Heusler TiCu$_2$In; r²SCAN; lattice parameter along the a axis 6.205 Å; vs experiment: a = 6.222 Å (Cu2MnAl type)
Mg$_3$HgTe$_2$Se$_2$ (Cmm2, No. 35); r²SCAN; heat of formation -1.0 eV per atom
NaCNS (Pnma, No. 62), Cl$_{\mathrm{S}}$, 1 of 8 replaced; mBEEF; net spin magnetisation per cell 1.008 μ_B; maximum spin magnetic moment on a single atom 0.352 μ_B
TiRuNiAl (Pmmm, No. 47), Ir$_{\mathrm{Ru}}$, 1 of 8 replaced; HSE; DOS within ~0.4 eV of E$_F$ 0.517 states/eV per atom